DFT results

orthorhombic GeSi₂O₆ [C222], +1% uniaxial strain along [001] by PBE -> mean electron mass 0.54 electron masses
trigonal HgZnSe₂ [P3m1] by PBE -> density 6.504 g/cm³, mean distance to the nearest neighbour 2.565 Å, lattice constant a 4.228 Å, lattice constant c 20.98 Å, mean distance from the Se site to its 4 nearest neighbours 2.604 Å
orthorhombic ZrPtSi₂ [Pmma] by LDA -> volume 15.9 Å³ per atom
In3CuS3Te2 [P-62m] by PET-OMAD-S (machine-learned potential) -> lowest optical phonon at the zone centre (negative if imaginary) -76.40 cm⁻¹
trigonal GeSi₃ [P3m1] by PBEsol -> theoretical smallest direct gap 0.610 eV
monoclinic YLuTa₂O₈ [P2], +1.2% biaxial strain in the (010) plane by MACE-MPA-0+D3(BJ) (machine-learned potential) -> volume 12.2 Å³ per atom
triclinic Al₂TaNbN₄O₂ [P1], -2.4% uniaxial strain along [100] by HSE03 -> theoretical band gap 3.77 eV
orthorhombic MgCdZn₂O₄ [Pmm2] by RPBE -> mean electron mass 0.19 electron masses
trigonal CsAu₃PCl [P3m1] by PBEsol -> hole mass (harmonic mean over directions) 0.318 m_e
TiW2VSi4 [Pmm2] by MS2 -> density of states within about 0.2 eV of the Fermi level 0.545 states/eV per atom
CdZn [P-6m2] by r2SCAN+D3(BJ) -> volume 17.5 Å³ per atom
tetragonal Mn₂Sb (dimanganese antimonide) [P4/nmm] by PBEsol (remark: not the ground state) -> lattice constant a 3.866 Å, density 8.250 g/cm³, shortest distance from Sb to its first shell of neighbours 2.651 Å, longest distance from Sb to its first shell of neighbours 2.734 Å [lab value: a = 4.1 Å, density 7 g/cm³ (tetragonal, 298 K)]
monoclinic TaNbO₅ [Pm], +2% uniaxial strain along [001] by LDA -> hole mass (harmonic mean over directions) 1.870 m_e, energy relative to the unstrained cell 0.917 meV/atom, uniaxial stress, positive in tension 1.300 GPa
monoclinic CoCuTe₃ [C2/m], +2% biaxial strain in the (001) plane, other dimensions held by rev-vdW-DF2 -> net moment 0.13 μB per atom
B2NAs [P-3m1] by GFN1-xTB (tight binding) -> volume 10.1 Å³ per atom
hexagonal Zn₄InGaO₇ [P6₃/mmc], +1.2% biaxial strain in the (0001) plane by PBE -> energy relative to the unstrained cell 2.546 meV/atom, mean in-plane stress, positive in tension 2.763 GPa